Q: What does PBE give for ZrTi₂NbN₄ (No. 65)?
A: The density of states within about 0.2 eV of the Fermi level is 0.438 states/eV per atom.